Calculated properties

According to r²SCAN, orthorhombic Ir4AgNi2 (#44) has a density of electronic states g(E) within roughly 0.2 eV on either side of the Fermi level of 1.118 states/eV per atom.
At the GGA-PBEsol level, orthorhombic ordered In0.5Al1.5NSb (#35) shows a density of electronic states g(E) within roughly 0.2 eV on either side of the Fermi level of 0.277 states/eV per atom.
According to r²SCAN, RuPtCuAl (F-43m) (remark: doubtful: the average over energy may be far from the value at the Fermi level itself, and can even change the other way) has a density of electronic states g(E) within roughly 0.2 eV on either side of the Fermi level of 0.830 states/eV per atom.
According to r²SCAN, Ba2CaNbS6 (C2/m) (at 1 GPa) has an a of 12.31 Å, a lattice parameter b of 6.751 Å, a lattice constant c of 7.480 Å, a crystallographic density Dx of 3.925 g/cm^3, an average nearest-neighbor distance ⟨dNN⟩ of 2.600 Å and a min. S–1NN distance of 2.426 Å.